LaIr2Si4 in Pnma; r²SCAN; average imaginary part of the interband relative permittivity (800–2500 nm): 19
K₂SrFeO₄ (potassium strontium iron oxide) in I4̄, tetragonal; r²SCAN+U; separation of the two highest valence bands in the VBM spin channel: 0.00 eV
AgSbS2 in Pnma; r²SCAN shifted to the HSE06 gap; calculated absorption onset energy minus bandgap: 0.16 eV; optical absorption edge at 10 μm⁻¹ (direct transitions only): 2.63 eV; coefficient of direct absorption for 589 nm light: 0.70 per μm; maximum theoretical PV efficiency for a 0.5-micrometer-thick absorber (direct absorption only): 19.4 %
In-Ga-Sn compound InGa₃Sn₃ in R3̄, rhombohedral; r²SCAN; ħω_p (intraband, unscreened): 5.72 eV; lowest unscreened intraband plasma energy over electric-field directions: 5.54 eV; first (lowest) plasmon energy: 13.14 eV; localized surface plasmon resonance quality factor −ε_1/ε_2 at 633 nm: 1.2; solar energy absorption of an opaque layer: 16 %; visible light transmittance of a 10 nm film: 10 %